Crystal & Symmetry & Case & Theory & Remark & Volume [Å³ per atom] \\
\hline
In5N4P & No. 160 & at 10 GPa & GFN1-xTB (tight binding) & - & 17.1 \\
nickel phosphorus triselenide & No. 12 & - & rVV10 & not the ground state & 22.0 \\
LaMgAuAg & R3m & - & DFT-HSE06 & - & 23.9 \\
Sr2CuO4 & No. 139 & - & DFT (LDA) & - & 12.4 \\
ZnB2GeO6 & No. 148 & - & TM & - & 8.8 \\
aluminum monosulfide & No. 166 & - & r2SCAN+rVV10 & - & 21.8 \\
NaSr2LaSe4 & No. 10 & (001) biaxial strain, ε = -1.5% & DFT-r2SCAN & - & 29.0 \\
Pt4NiHg & No. 123 & - & GAM & - & 16.0 \\